Q: What does DFT (r2SCAN) give for an In atom (bonded to 5 O; 3.31 Å from the defect) at an O vacancy holding two H (charge +2; as one H on metal and a hydroxyl; the missing O was bonded to 2 In and 1 Zn; nearest metals Zn at 1.8 Å, In at 2.2 Å, In at 2.5 Å, In at 3.4 Å and In at 3.4 Å) in amorphous oxide of In and Zn in the atomic ratio 5:1 (remark: not checked against measurements; a learned potential made the glass; without the cell's charged background, about 0.2 eV higher per unit of positive charge; with the core hole its sign may differ)?
A: The In 1s binding energy shift without final-state effects, relative to the In average in the defect-free film is 0.35 eV and the In 1s binding energy shift without final-state effects, relative to the same atom in the absence of the defect is 0.23 eV.

Q: What does DD-r2SCAN give for silver at the tin position in rutile tin dioxide (overall spin moment 2 μB when the defect charge is -1, 1 μB when it is -2) (remark: such values missed their lab check)?
A: The free-to-bound emission linewidth at 0 K (hole capture in charge state -2) is 0.52 eV.

Q: What does r2SCAN on HSE06 geometries give for the titanium–fluorine complex (Ti_Hf–Fᵢ) in monoclinic hafnia (charge -2, spin 1/2, about C1 symmetry, nucleus: O with 1 Ti at 1.97 Å and 2 Hf at 2.05 to 2.08 Å, 1.97 Å from the atom with the most spin) (remark: in a test radical the isotropic part was over 25% off the all-electron value)?
A: The isotropic hyperfine interaction with the oxygen-17 nucleus is 5.09 MHz and the anisotropic ¹⁷O hyperfine coupling constant b (A∥ = a + 2b) is -0.41 MHz.

Task: estimate the RPBE//rev-vdW-DF2 result for the decomposition of adsorbed cyclo[C(CO)CHCHCHCH] to adsorbed cyclo[CCHCHCHCH] and adsorbed CO on Rh(100).
Answer: ETS − EIS, with the adsorbed reactant as initial state 0.79 eV and TS energy vs. gas-phase reactant -1.46 eV

Q: What does r2SCAN+rVV10 give for the reaction O-Si(OMe)3* + H2O → O-Si(OH)(OMe)2* + MeOH (co-reactant's ligand exchange; following O-H* + Si(OMe)4 → O-Si(OMe)3* + MeOH; the grafted Si is bonded to one O of the surface) on amorphous SiO₂ with an areal OH density of 4.1 groups/nm² (A = 1.45 nm² per surface cell) (remark: one patch of a glass that a learned potential made)?
A: The lower bound on the magnitude of the imaginary frequency at the transition state is 424 cm⁻¹.

Task: estimate the optB88-vdW//rev-vdW-DF2 result for the reaction SiH2I2* → SiH2I* + I* on Ni-terminated δ-Ni2Si(100) (axes b < a < c) precovered with 5.7 CO per nm² (1.05 nm² cell) (remark: not checked against measurements; the layer rearranges into a higher form than its reference, and a lower one may exist; it may split as it lands).
Answer: reaction energy for separately adsorbed reactants and products -0.68 eV

Q: What does DFT (r2SCAN) give for bismuth at the niobium position in niobium diboride (P6/mmm, no. 191)?
A: The QTAIM atomic charge q(Bi) is 1.13 e, the local magnetic moment on Bi is 0 μ_B, the trace of the relaxation volume tensor is 11.3 Å^3, the shortest Bi-B interatomic distance is 2.53 angstrom and the shortest Bi-Nb interatomic distance is 3.14 angstrom.

Task: estimate the DFT (r2SCAN) result for a sulfur vacancy in 2H-tungsten disulfide (P6₃/mmc, no. 194) (overall spin moment 0 μB when the defect charge is 0, 1 μB when it is -1) (remark: such barriers missed their lab check, and real ones can be far lower).
Answer: Eb (Marcus), electron capture, q = 0 0.03 eV and non-radiative hole-capture barrier by Marcus theory, starting from charge state -1 1.69 eV

Q: What does ωB97M-V//ωB97X-D3(BJ) give for the gas-phase F + SiH₃N(CH₃)₂ abstraction product complex before dissociation into SiH₂N(CH₃)₂ and HF (calculated as a doublet) (remark: not checked against measurements)?
A: The ΔH(298 K) relative to separated reactants is -216.4 kJ mol⁻¹.

Q: What does r2SCAN on r2SCAN+rVV10 geometries give for an O atom (bonded to C and Si; O-C 1.47 Å, O-Si 1.66 Å) of intact adsorbed Si(OEt)4 on bare Al(111) slab (coverage = 0.91/nm2) (remark: the hole is probably overscreened in this small cell)?
A: The Bader charge on O in the core-hole state, including the charge of the hole is -0.87 e and the number of electrons gained by the adsorbate on core-hole formation from Bader analysis, which overestimates the charge transfer is 0.36.

Task: estimate the RPBE//rev-vdW-DF2 result for CH₃NH₂* → CH₂NH₂* + H* on the Si-terminated Mo₅Si₃(110) surface (remark: not checked against measurements).
Answer: reaction energy for separately adsorbed reactants and products 0.01 eV

Q: What does RPBE ΔSCF on r2SCAN+rVV10 geometries give for an F atom (bonded to S; one of 2 alike) of intact adsorbed SF4 on bare Ru(0001) slab (coverage = 0.99/nm2) (remark: not checked against measurements; at best metastable, as a reacted form is lower)?
A: The EB(F 1s) plus adsorbate-free surface work function, minus EB of F bonded to S in gaseous SF₄ (F–S 1.56 Å) is -5.51 eV.

Q: What does PBE0-D3(BJ)//ωB97X-D3(BJ) give for the post-reactive complex for InH(CH₃)₂ + AlH₃ → InH₂(CH₃) + AlH₂(CH₃) (ligand exchange, gas phase) (2S+1 = 1) (remark: not checked against measurements)?
A: The ΔH(298 K) relative to separated reactants is -149.9 kJ mol⁻¹.

Task: estimate the HSE06 (partly with r2SCAN force constants) + T-matrix result for interstitial Zn in zinc-blende GaAs (F-43m) (charge +1, 1 unpaired electron) (remark: not checked against measurements; the defect's scattering is probably a little low; a charged defect's resonance can depend on the cell's size; leaves out scattering by the defect's spin or reorientation; from a small supercell, whose images affect the defect strongly).
Answer: lowest phonon scattering resonance frequency (sharp or broad) from phase-shift analysis 3.7 THz

Task: estimate the ωB97M-V/C-PCM//B3LYP-D4 result for the aqueous cleavage of the Si-Si bond of SiF2-Si on an edge of a ten-atom cage cut from silicon and capped with H, as on a (100) face (a cluster model of silicon) by OH⁻ with N(CH3)4⁺ (3 further explicit waters, etchant at 1 mol/L, its parts already together, associative path) (remark: this method missed its lab check; no saddle was found, so a constrained structure stands in for it).
Answer: relative Gibbs energy of TS1 (Si-O bond forming and H transfer, 25 °C, separated reactants taken as zero) 33.1 kJ mol⁻¹

Task: estimate the hybrid DFT (HSE06) result for a single oxygen vacancy with an added NH unit near the amorphous La₂O₃/amorphous SiO₂ heterointerface (in the amorphous La₂O₃, 0.5 Å away from interface 1) (remark: one site in one model; this method missed its lab check).
Answer: isotropic 17O hyperfine parameter at the most spin-polarized atom in charge state +1 -79.4 MHz

Q: What does DFT (r2SCAN) give for Mn on Ga's site next to a vacancy of N in wurtzite GaN (P63mc) (net spin 3 μB at charge +2 and 4 μB at charge +1) (remark: the carrier changes its orbital on the way; from an extrapolated curve; such barriers missed their lab check, and real ones can be far lower)?
A: The classical electron-capture energy barrier from the crossing of the configuration-coordinate curves, initial charge +2 is 0.56 eV.

Task: estimate the r2SCAN+rVV10 result for the band of the antisymmetric Si-C stretch of CH3 bonded to Si (mixed with the rock of CH3 bonded to Si; one mode per cell) at the reacting site after the step O-H* + SiMe3(NMe2) → O-SiMe3* + HNMe2 on hydroxylated monoclinic ZrO2(001), with 7.5 bridging OH per nm² (1.1 nm² cell) (remark: not checked against measurements; the product may have lower forms).
Answer: surface-normal component of the infrared intensity per cell 0.0 km/mol

Q: What does hybrid DFT (HSE06) give for the tungsten–vacancy complex (W_Hf–V_Zr) in ordered Hf₀.₅Zr₀.₅O₂ (Pc, no. 7) (polar orthorhombic phase, Hf and Zr in alternate (001) planes, charge -3, spin 1/2, about C1 symmetry, nucleus: W with 7 O at 1.77 to 2.50 Å, part of the defect and with the most spin)?
A: The N↑ − N↓ in the atom's Voronoi cell is 0.767 electrons, the l = 0 projected spin population in the atom's PAW sphere is 0.049 electrons, the p-projected spin magnetization within the atom's PAW sphere is 0.002 electrons and the d contribution to the site's PAW-sphere spin magnetisation is 0.742 electrons.

Q: What does HISS give for an N vacancy near the h-BN/monolayer WSe₂ interface (1.9 Å into the h-BN from interface 1, at a site bonded to 3 B) (remark: one site in one model; shallow levels aren't counted; includes a wider rearrangement of the stack)?
A: The stable charge state across the band gap of monolayer WSe₂ is 1 e.

Task: estimate the DD-RSH-CAM result for boron at the oxygen position in zircon (ZrSiO₄).
Answer: nearest-neighbour B–Si distance, charge state -3 1.79 angstrom and off-center displacement of B (charge state -3) 0.16 angstrom

Task: estimate the hybrid DFT (HSE06) result for interstitial silver in orthorhombic tantalum(V) nitride.
Answer: nearest-neighbour Ag–N distance, charge state +3 2.07 angstrom and nearest-neighbour Ag–N distance, charge state +1 2.44 angstrom

Q: What does HSE06 on r2SCAN geometries give for a Ga atom (bonded to 4 O; 3.99 Å from the defect) at an O vacancy holding one H (charge +1; as H on metal; the missing O was bonded to 1 In, 2 Ga and 1 Zn; nearest metals Ga at 2.0 Å, Zn at 2.1 Å, In at 2.3 Å, Ga at 2.4 Å and Ga at 3.4 Å) in amorphous In-Ga-Zn oxide (In:Ga:Zn = 2:3:1) (remark: such values missed their lab check; a learned potential made the glass; includes a lasting rearrangement of the glass)?
A: The ⁷¹Ga NMR quadrupolar coupling parameter C_Q is 14.3 MHz.

Q: What does optB86b-vdW on r2SCAN geometries give for diffusion of interstitial osmium in vanadium aluminum carbide (P6₃/mmc, no. 194) (remark: not checked against measurements)?
A: The barrier to migration parallel to the (001) plane is 0.63 eV, the upper bound on the migration barrier for three-dimensional diffusion is 5.86 eV and the transition-state solution energy of Os, highest saddle, vs. elemental bulk Os is 3.90 eV.